- α-Al2O3 (R-3c), S on O's site, net spin 1 μB at charge +3 and 0 μB at charge +2, in a metastable form at charge +2: DD-r2SCAN (remark: it has rearranged away from the named sites; one charge is never the lowest (negative U); one vibration describes it poorly; such values missed their lab check) Huang-Rhys parameter for charge state +3, from the relaxed geometry of charge state +2 62, effective phonon frequency ħΩ for charge state +3 in the +3/+2 configuration coordinate diagram 28 meV, Huang-Rhys parameter for charge state +2, from the relaxed geometry of charge state +3 78, effective phonon frequency ħΩ for charge state +2 in the +3/+2 configuration coordinate diagram 34 meV, emission linewidth at 0 K for electron capture by the +3 charge state 0.66 eV
- HCHO adsorbed on the hydrogen-terminated Si0.5Ge0.5(100) surface with a (2×1) dimer reconstruction and a single H on each dimer atom, coverage 0.82 per nm², reacted: CH3O (with H from the surface, on Si): HSE06-D3//r2SCAN+rVV10 (remark: not checked against measurements; one random arrangement of the alloy; other products may be lower) reactive chemisorption energy, gas-phase reference (negative = exothermic) -2.10 eV
- intermediate of the gas-phase ligand exchange Rh(acac)3 + BH3 → RhH(acac)2 + BH2OC(CH3)(CHC(CH3)(O)), singlet, with both the old and the new bonds; acac: acetylacetonate: ωB97X-D3(BJ) Rh-O internuclear distance for the bond broken in going from reactants to products 2.02 Å, Rh-O MBO (bond broken on reaction) 0.46, B-H internuclear distance for the bond broken in going from reactants to products 1.33 Å, B-H MBO (bond broken on reaction) 0.50, r(Rh–H) for the bond made in the reaction 1.62 Å, Rh–H Mayer BO (bond made in the reaction) 0.49
- Ni(111) with adsorbed CNC: optB88-vdW//rev-vdW-DF2 (remark: the same calculation in rev-vdW-DF2 missed its lab check) formation energy relative to CH4(g), NH3(g) and H2(g) 4.54 eV
- elemental silver, diffusion of the Cu_Ag-V_Ag complex, path: the lowest for long-range travel: GGA-PBEsol Em 0.71 eV
- clean tungsten (110) surface, reaction [C2H6N]* + Hf(NEtMe)4 → NEtMe* + [C2H6N]Hf(NEtMe)3 (Hf(NEtMe)4 = tetrakis(ethylmethylamido)hafnium) at a full inhibitor layer of bis(dimethylamino)dimethylsilane (bound by SiMe2(NMe2)2 → SiC4H12N* + C2H6N*; 1.3 per nm²), in-plane cell area 1.48 nm², pressure of the gas 10 Pa: transition-state theory on r2SCAN+rVV10 (remark: not checked against measurements; from a constrained structure, not a true saddle; the final products' energy is unknown; with estimated vibrations) lg(r_net / s⁻¹) per site, competing pathways excluded, T = 150 °C -33.6, lg(r_net / s⁻¹) per site, competing pathways excluded, T = 250 °C -28.6, lg(r_net / s⁻¹) per site, competing pathways excluded, T = 350 °C -25.1
- monoclinic zirconium oxide (P21/c, #14), substitutional As on the O site (As_O), -1 charge state, on the oxygen site with 3 zirconium neighbors between 2.05 and 2.16 Å: r²SCAN (remark: such values missed their lab check) initial-state shift in O 1s core-electron binding energy (ΔCEBE) from its perfect-crystal value, for a single atom 2.7 Å from the defect center -0.43 eV, initial-state O 1s BE shift vs. pristine bulk (one atom at 2.8 Å from the defect center, lower-valued of 2 distinct environments there) -0.35 eV, initial-state ΔEB(O 1s) w.r.t. perfect crystal (one atom at r = 2.8 Å from defect center, higher-valued of 2 site types at this r) -0.23 eV, initial-state O 1s BE shift vs. pristine bulk (one atom at 2.9 Å from the defect center, lower-valued of 2 distinct environments there) -0.35 eV, average initial-state O 1s core-level shift (CLS, binding-energy scale) from pristine bulk for 2 atoms in the shell 2.9 Å from the defect center, higher in value of the shell's 2 environments -0.28 eV, initial-state shift in O 1s core-electron binding energy (ΔCEBE) from its perfect-crystal value, for a single atom 3.0 Å from the defect center -0.09 eV
- cation-deficient wurtzite Al0.75Sc0.25N with 2.08% of cation sites vacant to compensate Hf on 6.25% of cation sites, zero pressure, one Al32Sc12Hf3N48 SQS: HSE ε⊥^S (static, E ⊥ c) 9.27, static dielectric constant along c at fixed strain 14.77
- bare Ru(0001), reaction Ru(tmm)(CO)3 → Ru(tmm)(CO)2* + CO* (Ru(tmm)(CO)3 = tricarbonyl(trimethylenemethane)ruthenium) at a full inhibitor layer of aniline (bound by aniline → C6H6N* + ½ H2; 1.9 per nm²), less one molecule per cell,, 1.57 nm² cell: r2SCAN+rVV10 (remark: not checked against measurements) ETS − E(separated reactants) -3.94 eV, activation barrier from the adsorbed state 0.07 eV, ETS(inhibited) − ETS(uninhibited), each at its best site 0.00 eV, reaction energy with the products still adsorbed, referenced to the separated reactants -4.14 eV
- silicon, complex formed by interstitial C and an As substitutional (C_i–As_Si), net spin moment: 0 μB for charge +1, 1 μB for charge 0, metastable defect configuration for charge 0: HISS (remark: such values missed their lab check) E(q = +1, Req of q = 0) − E(q = +1, Req of q = +1) 0.15 eV, Huang-Rhys parameter for charge state +1, from the relaxed geometry of charge state 0 5.8, effective phonon frequency ħΩ for charge state +1 in the +1/0 configuration coordinate diagram 26 meV, E(q = 0, Req of q = +1) − E(q = 0, Req of q = 0) 0.07 eV, Huang-Rhys parameter for charge state 0, from the relaxed geometry of charge state +1 3.1, effective phonon frequency ħΩ for charge state 0 in the +1/0 configuration coordinate diagram 21 meV
- β-gallia (C2/m, #12), interstitial C (C_i), spin-polarized, total moment 0 μB at charge state +2 and 1 μB at charge state +1: HISS (remark: one charge is never the lowest (negative U); from an extrapolated curve; such values missed their lab check) E(q = +1, Req of q = +2) − E(q = +1, Req of q = +1) 1.52 eV, Huang-Rhys parameter for charge state +1, from the relaxed geometry of charge state +2 32
- α-cristobalite SiO2(101) with single silanols (one OH per surface Si) at 4.9 per nm², reaction Y-O-H* + Hf(NMe2)4 → Y-O-Hf(NMe2)3* + HNMe2 (next cycle's ligand exchange; following O-H* + YCp3 → O-Y(C5H5)2* + CpH and then O-Y(C5H5)2* + H2O → O-Y(C5H5)(OH)* + CpH and then O-Y(C5H5)(OH)* + H2O → O-Y(OH)2* + CpH; the grafted Y is bonded to three O and one OH of the surface), in-plane supercell area 1.63 nm²: transition-state theory on ωB97M-V//r2SCAN+rVV10 (remark: r2SCAN+rVV10 missed its lab check on barriers; a barrierless path may exist; a lower path may exist; a surface group had already gained or lost an atom, unlike in the equation; the reference surface relaxed to a lower form; the starting fragment isn't quite the equation's) base-10 logarithm of the rate constant (s⁻¹) at 100 °C, with the adsorbed state as the initial state 9.0, base-10 logarithm of the rate constant (s⁻¹) at 200 °C, with the adsorbed state as the initial state 9.8, base-10 logarithm of the rate constant (s⁻¹) at 300 °C, with the adsorbed state as the initial state 10.3, base-10 logarithm of the rate constant (s⁻¹) at 400 °C, with the adsorbed state as the initial state 10.6